First-principles data

Within r2SCAN with HSE06 band edges, V_Cu in Tb3CuSiSe7 (space group P63, hexagonal) (in the growth that favours it most) (remark: further charges may be stable) is found to have a defect formation energy with E_F halfway between the VBM and CBM of 0.00 eV.
Within r2SCAN with HSE06 band edges, N_P in IrP2 (space group P21/c, monoclinic) (site 4e at 0.17 0.12 0.81, in the growth that favours it most) is found to have a defect formation energy with E_F halfway between the VBM and CBM of 2.48 eV.
Li_Sr in SrZnAsF (space group P4/nmm, tetragonal) (in the growth that favours it most) was studied in r2SCAN with HSE06 band edges, where its defect formation energy with E_F halfway between the VBM and CBM equals 0.40 eV.
Within r2SCAN with HSE06 band edges, N_O in beta-TaON (in the growth that favours it most) (remark: further charges may be stable) is found to have a defect formation energy with E_F halfway between the VBM and CBM of 1.42 eV.